Calculated properties

Within transition-state theory on r²SCAN+rVV10 with PBEsol's prefactor, a single Mg adatom at a B step (with a triangular microfacet) of Rh(111) (remark: this method missed its lab check on barriers; the slab's magnetism may be an artefact; only a scale, as the barrier is under 3 kT) is found to have an adatom jump rate per path on the terrace at 100 °C of 1.4e+11 s⁻¹, an adatom jump rate per path on the terrace at 250 °C of 3.3e+11 s⁻¹ and an adatom jump rate per path on the terrace at 400 °C of 5.2e+11 s⁻¹. one Bi adatom at the A step of Ir(111), the step with a square microfacet was studied in transition-state theory on RPBE with r²SCAN+rVV10's prefactor (remark: the same calculation in r2SCAN+rVV10 missed its lab check on barriers), where its adatom jump rate per path on the terrace at 25 °C equals 9.2e+07 s⁻¹, its adatom jump rate per path on the terrace at 100 °C equals 6.5e+08 s⁻¹, its adatom jump rate per path on the terrace at 250 °C equals 6e+09 s⁻¹ and its adatom jump rate per path on the terrace at 400 °C equals 2.1e+10 s⁻¹. a single Ni adatom at a close-packed step of fcc Co(100) was studied in transition-state theory on r²SCAN+rVV10 with RPBE's prefactor (remark: this method missed its lab check on barriers), where its adatom jump rate per path on the terrace at 25 °C equals 380 s⁻¹, its adatom jump rate per path on the terrace at 100 °C equals 37000 s⁻¹, its adatom jump rate per path on the terrace at 250 °C equals 7e+06 s⁻¹ and its adatom jump rate per path on the terrace at 400 °C equals 1.3e+08 s⁻¹. a single Ir adatom at an A step (with a square microfacet) of Ag(111) was studied in transition-state theory on PBEsol with r²SCAN+rVV10's prefactor (remark: the same calculation in r2SCAN+rVV10 missed its lab check on barriers; the adatom is metastable, as it's lower once it enters or rearranges the surface; only a scale, as the barrier is under 3 kT), where its adatom jump rate per path on the terrace at 400 °C equals 1.2e+11 s⁻¹. Within transition-state theory on PBEsol, an isolated Au adatom at the B-type step (triangular microfacet) on Ru(0001) (remark: the same calculation in r2SCAN+rVV10 missed its lab check on barriers) is found to have an adatom jump rate per path on the terrace at 25 °C of 8.2e+09 s⁻¹ and an adatom jump rate per path on the terrace at 100 °C of 2.2e+10 s⁻¹. one Ta adatom at the A step of Pt(111), the step with a square microfacet was studied in transition-state theory on RPBE with PBEsol's prefactor (remark: the same calculation in r2SCAN+rVV10 missed its lab check on barriers; the adatom is metastable, as it's lower once it enters or rearranges the surface), where its adatom jump rate per path on the terrace at 25 °C equals 1.1e+11 s⁻¹. an isolated Al adatom at the B-type step (triangular microfacet) on Zn(0001) was studied in transition-state theory on r²SCAN+rVV10 (remark: this method missed its lab check on barriers; the adatom is metastable, as it's lower once it enters or rearranges the surface; probably depends on the cell's size; the prefactor is assumed, and may be tenfold off), where its adatom jump rate per path on the terrace at 25 °C equals 8.7e+10 s⁻¹ and its adatom jump rate per path on the terrace at 100 °C equals 1.9e+11 s⁻¹. a single Fe adatom at an A step (with a square microfacet) of Re(0001) was studied in transition-state theory on PBEsol with r²SCAN+rVV10's prefactor (remark: the same calculation in r2SCAN+rVV10 missed its lab check on barriers), where its adatom jump rate per path on the terrace at 25 °C equals 6.1e+06 s⁻¹, its adatom jump rate per path on the terrace at 100 °C equals 8.4e+07 s⁻¹, its adatom jump rate per path on the terrace at 250 °C equals 1.7e+09 s⁻¹ and its adatom jump rate per path on the terrace at 400 °C equals 8.7e+09 s⁻¹. a single Mn adatom at a close-packed step of Ni(100) was studied in transition-state theory on r²SCAN+rVV10 with RPBE's prefactor (remark: this method missed its lab check on barriers), where its adatom jump rate per path on the terrace at 25 °C equals 14000 s⁻¹, its adatom jump rate per path on the terrace at 100 °C equals 660000 s⁻¹, its adatom jump rate per path on the terrace at 250 °C equals 5.4e+07 s⁻¹ and its adatom jump rate per path on the terrace at 400 °C equals 6.3e+08 s⁻¹. Within transition-state theory on PBEsol, a lone Bi adatom at a step of V(110) whose edge runs along a close-packed row (remark: the same calculation in r2SCAN+rVV10 missed its lab check on barriers; the adatom is metastable, as it's lower once it enters or rearranges the surface) is found to have an adatom jump rate per path on the terrace at 25 °C of 3.9e+10 s⁻¹. Within transition-state theory on r²SCAN+rVV10, an isolated Nb adatom at the B-type step (triangular microfacet) on Au(111) (remark: this method missed its lab check on barriers; only a scale, as the barrier is under 3 kT) is found to have an adatom jump rate per path on the terrace at 400 °C of 1.6e+11 s⁻¹. Within transition-state theory on PBEsol, Pd/Pd(111), single adatom at a B-type step (remark: the same calculation in r2SCAN+rVV10 missed its lab check on barriers; the program warned about an electronic state; only a scale, as the barrier is under 3 kT) is found to have an adatom jump rate per path on the terrace at 250 °C of 1.2e+11 s⁻¹ and an adatom jump rate per path on the terrace at 400 °C of 2.2e+11 s⁻¹. an isolated Sb adatom at the B-type step (triangular microfacet) on Cu(111) was studied in transition-state theory on r²SCAN+rVV10 (remark: this method missed its lab check on barriers; only a scale, as the barrier is under 3 kT), where its adatom jump rate per path on the terrace at 25 °C equals 4.6e+11 s⁻¹, its adatom jump rate per path on the terrace at 100 °C equals 6e+11 s⁻¹, its adatom jump rate per path on the terrace at 250 °C equals 7.9e+11 s⁻¹ and its adatom jump rate per path on the terrace at 400 °C equals 9.3e+11 s⁻¹. Within transition-state theory on RPBE with r²SCAN+rVV10's prefactor, a lone Ag adatom at a step of Al(100) whose edge runs along a close-packed row (remark: the same calculation in r2SCAN+rVV10 missed its lab check on barriers) is found to have an adatom jump rate per path on the terrace at 25 °C of 43000 s⁻¹, an adatom jump rate per path on the terrace at 100 °C of 1.6e+06 s⁻¹, an adatom jump rate per path on the terrace at 250 °C of 1e+08 s⁻¹ and an adatom jump rate per path on the terrace at 400 °C of 9.9e+08 s⁻¹. Within transition-state theory on PBEsol, an isolated Ag adatom at the B-type step (triangular microfacet) on Hf(0001) (remark: the same calculation in r2SCAN+rVV10 missed its lab check on barriers; only a scale, as the barrier is under 3 kT) is found to have an adatom jump rate per path on the terrace at 250 °C of 1.4e+11 s⁻¹ and an adatom jump rate per path on the terrace at 400 °C of 2.3e+11 s⁻¹.